Computed values

slab of Si(111) whose top-layer atoms are each capped with one H, etch step (*Si)SiH3 + H(g) → *Si• + SiH4(g) (H• breaking the last Si-Si back bond), supercell cross-section 1.15 nm²
functional: HSE06-D3(BJ)//r2SCAN+rVV10
remark: its k-points omit Γ, so the gap may be too wide
theoretical electronic gap of the starting thin slab model, counting surface states: 1.85 eV
vacuum-referenced highest occupied eigenvalue of the slab prior to the step: -5.28 eV
vacuum-referenced lowest unoccupied eigenvalue of the slab prior to the step: -3.43 eV
theoretical gap between the highest occupied and lowest unoccupied levels of the thin slab, surface states included, after the step and loss of any gaseous product: 1.50 eV
highest occupied energy level of the slab relative to vacuum after the reaction step and removal of any gaseous product: -5.30 eV
position of the slab's lowest empty electronic level after the step and loss of any gaseous product (vacuum level set to zero): -3.80 eV

low-cristobalite SiO₂(101) carrying 4.9 single (Q³) SiOH groups per 100 Å², reaction O-SiH3* + H → O-SiH2* + H2 (hydrogen abstraction by a radical; following O-H* + SiH3(NiPr2) → O-SiH3* + HNiPr2; the grafted Si is bonded to one O of the surface), slab area 1.63 nm² per cell
functional: HSE06-D3(BJ)//r2SCAN+rVV10
theoretical E_gap (thin slab, incl. surface states, before reaction): 7.51 eV
position of the slab's highest filled level on the vacuum scale prior to the reaction step: -8.85 eV
lowest unoccupied eigenvalue of the slab prior to the step (E_vac = 0): -1.34 eV
theoretical band gap of the thin slab at the transition state (surface states included): 5.38 eV
theoretical E_gap (thin slab, incl. surface states, after reaction, any gas product removed): 3.01 eV
highest occupied level of the slab relative to the vacuum level after the reaction and removal of any gaseous product: -6.06 eV